At the r²SCAN level, tetragonal LuZnSn2 [P4/nmm, #129] shows a CIE 1976 lightness of 81, an a* (CIELAB colour) of -2, a CIELAB b* of -3 and a chroma (C*_ab) of 3.
According to r²SCAN, YZrNi4 [F-43m] has an average Bader volume per Y atom of 13.7 Å³, an average Bader volume per Zr atom of 14.7 Å³ and an average Bader volume per Ni atom of 14.5 Å³.
At the r²SCAN level, tetragonal YTaSi [P4/nmm, #129] shows an avg. Bader charge (Y) of 1.51 e, an avg. Bader charge (Ta) of 0.42 e and an avg. Bader charge (Si) of -1.93 e.
According to r²SCAN, BaPdSnGe2 [I4mm] has an absorptive part ε_2 of the interband dielectric function averaged from 800 to 2500 nm of 24.
At the r²SCAN level, tetragonal CaMg2Pd9 [P4/mmm, #123] shows a Ca-site V_zz of -0.10 ×10²¹ V/m², a (V_xx − V_yy)/V_zz at the Ca site of 0.00, an abs(C_Q) for Ca of 0.103 MHz, a highest-frequency Ca NQR line of 0.022 MHz, a Mg-site V_zz of -0.07 ×10²¹ V/m² and a (V_xx − V_yy)/V_zz at the Mg site of 0.00.
At the r²SCAN level, hexagonal RhAl6Si2 [P-62m, #189] shows a plasma frequency ω_p of 5.30 eV, an rms electron group velocity at E_F of 10.0 ×10⁵ m/s, a ρ·λ of 18.4 ×10⁻¹⁶ Ω m², a min. plasma freq. of 4.24 eV, a largest intraband plasma frequency of 6.96 eV and a product of resistivity and electron mean free path along the most favourable axis of 11.2 ×10⁻¹⁶ Ω m².
At the r2SCAN+rVV10 level, monoclinic C13H12O6 [P21, #4] shows an E_hull of 266 meV/atom, an atomisation energy per atom of 5.04 eV atom⁻¹ and a density ρ of 1.60 g/cm^3.
According to r²SCAN, tetragonal Nb4NiAs [P4/mcc, #124] has an absorptive part of the interband relative permittivity at 0.5 eV of 78, an absorptive part of the interband relative permittivity at 0.75 eV of 53, an absorptive part of the interband relative permittivity at 1 eV of 45, an absorptive part of the interband relative permittivity at 1.25 eV of 44, an absorptive part of the interband relative permittivity at 1.5 eV of 45 and an absorptive part of the interband relative permittivity at 2 eV of 31.
According to r2SCAN+rVV10, C7H4Ag2O6S [P-1] has a shear modulus of 9.8 GPa, a modulus of elasticity of 27.0 GPa, a ν of 0.38, a density ρ of 3.30 g/cm^3, an incompressibility K of 28.8 GPa and a universal anisotropic index of 11.
According to HSE, cubic MgCr2Se4 [Fd-3m, #227] has a calculated energy band gap of 1.56 eV.
According to r²SCAN, orthorhombic Hf3TaGa2 [Fmm2, #42] has a C44 of 70.3 GPa, a C55 of 105 GPa and a C66 of 107 GPa.
According to r²SCAN, monoclinic Sc8MgNi2 [C2/m, #12] has a Sc 3d orbital occupancy per atom of 1.9, a barycentre of the filled part of the Sc 3d band referenced to the Fermi energy of -1.20 eV, a Ni 3d orbital occupancy per atom of 8.8 and a barycentre of the filled part of the Ni 3d band referenced to the Fermi energy of -2.38 eV.
At the r2SCAN+rVV10 level, triclinic CsSnTaS5 [P-1, #2] shows a Ta-site V_zz of -7.76 ×10²¹ V/m², a (V_xx − V_yy)/V_zz at the Ta site of 0.67, an abs(C_Q) for Ta of 595 MHz and a highest-frequency Ta NQR line of 122 MHz.
At the r2SCAN+rVV10 level, monoclinic LiCe2Br6 [C2/m, #12] shows a Ce 5d orbital occupancy per atom of 1.5, a Ce 4f orbital occupancy per atom of 1.4, a cerium 4f band centre (filled states only, valence band top at zero) of -0.39 eV, a Br 4p orbital occupancy per atom of 5.4 and a bromine 4p band centre (filled states only, valence band top at zero) of -4.86 eV.
At the r2SCAN+rVV10 level, monoclinic Li2BiNpTe4 [P2/m, #10] shows a magnetization M of 0.00 μB/atom.
At the r2SCAN+rVV10 level, cubic Cs2SeBr6 (cesium hexabromoselenate) [Fm-3m, #225] shows a calculated min. direct gap of 2.27 eV.
According to r²SCAN, SrCaMg6 [Amm2] has a plasma frequency ω_p of 4.49 eV, an rms electron group velocity at E_F of 6.06 ×10⁵ m/s, a ρ·λ of 15.6 ×10⁻¹⁶ Ω m², a min. plasma freq. of 4.24 eV, a largest intraband plasma frequency of 4.69 eV and a product of resistivity and electron mean free path along the most favourable axis of 14.4 ×10⁻¹⁶ Ω m².
At the HSE level, Ba2P3 [P21/c] shows a calculated min. direct gap of 1.56 eV and a bandgap calculated with spin–orbit coupling (SOC) of 1.52 eV.
According to r²SCAN, orthorhombic Zr2TaIr3 [Immm, #71] has a Zr 4d partial density of states at the Fermi level per eV per Zr atom of 0.26, a Ta 5d partial density of states at the Fermi level per eV per Ta atom of 0.24 and an Ir 5d partial density of states at the Fermi level per eV per Ir atom of 0.21.
According to r²SCAN, Sr2PtAlO6 [R-3m] has a plasma frequency ω_p of 1.41 eV, an rms electron group velocity at E_F of 2.35 ×10⁵ m/s, a ρ·λ of 60.9 ×10⁻¹⁶ Ω m², a min. plasma freq. of 0.18 eV, a largest intraband plasma frequency of 1.73 eV and a product of resistivity and electron mean free path along the most favourable axis of 40.9 ×10⁻¹⁶ Ω m².
According to r2SCAN+rVV10, FeTa2S6 [C2/m] has an average Bader volume per Fe atom of 12.1 Å³, an average Bader volume per Ta atom of 11.8 Å³ and an average Bader volume per S atom of 22.9 Å³.
According to r2SCAN+rVV10, tetragonal Ag2BeSnSe4 [I-42m, #121] has an effective mass of conduction electrons within the a–b plane of 0.064 mₑ and a conduction-band effective mass along c of 0.26 mₑ.
At the r²SCAN level, Ru-99 Mossbauer data on tetragonal RhRuTaO6 [P42nm, #102] shows an isomer shift (IS) at the Ru site relative to Ru metal of -0.31 mm/s, a signed quadrupole coupling constant (QCC) of Ru of 1.01 mm/s, a Ru-site V_zz of 13.0 ×10²¹ V/m² and a (V_xx − V_yy)/V_zz at the Ru site of 0.21.
According to r²SCAN, orthorhombic La2MnO2Se2 [Cmc21, #36] has an electron effective mass m_e* along the b direction of 0.32 mₑ and an electron effective mass along a of 1.1 mₑ.
According to r2SCAN shifted to the HSE06 gap, monoclinic B3AsO6 [C2, #5] has a refractive index along the b axis at 589 nm of 1.67, an index of refraction at 40° to the a-axis for a wavelength of 589 nm of 1.72 and a principal index of refraction at λ = 589 nm with vibration direction 25° from c of 1.87.
According to r²SCAN, orthorhombic Sc6RhIn5 [Cmmm, #65] has a resistivity × MFP, worst axis of 45.2 ×10⁻¹⁶ Ω m².
At the r²SCAN level, monoclinic Y2Zn3Al [Cm, #8] (remark: metallic, and in good metals electrons carry most of the heat) shows a κ_el at 300 K from the Wiedemann–Franz relation of 19 W/(m·K), a B/G ratio of 1.44, a P-wave velocity V_P of 5.07 km s⁻¹, a transverse acoustic velocity of 3.04 km s⁻¹, an average sound speed v_avg of 3.37 km s⁻¹, a T_Debye of 369 K and an amorphous limit of the lattice thermal conductivity of 0.84 W/(m·K).
According to r2SCAN+rVV10, hexagonal Eu4OI6 [P63mc, #186] has an absolute local spin moment on Eu including SOC of 6.69 Bohr magnetons and a total spin mag. moment incl. SO coupling of 27.92 μB per formula unit.
According to r²SCAN, orthorhombic La3Zn2Ga [Cmmm, #65] has a CIE 1976 lightness of 83, an a* (CIELAB colour) of -3, a CIELAB b* of 1 and a chroma (C*_ab) of 3.
At the r²SCAN level, Mg2Rh2Zn [P4/mbm] shows a Rh 4d orbital occupancy per atom of 8.9, a barycentre of the filled part of the Rh 4d band referenced to the Fermi energy of -1.92 eV, a Zn 3d orbital occupancy per atom of 10 and a barycentre of the filled part of the Zn 3d band referenced to the Fermi energy of -6.69 eV.
According to r²SCAN, rhombohedral Sc4Ga3 [R-3, #148] has a C15 of 17.8 GPa.
At the r²SCAN level, orthorhombic MgNi6Zn5 [Immm, #71] shows a cell volume per atom of 11.8 Å³ per atom.